Simulation summary

C8H14CoO12 (space group P-1); HSE; calculated energy gap: 3.14 eV
SnFrSbTe3 (space group P21/m, No. 11); r2SCAN+rVV10; energy above the convex hull: 4 meV/atom; volumetric mass density: 5.77 g/cc; formation enthalpy with spin-orbit coupling: -0.497 eV per atom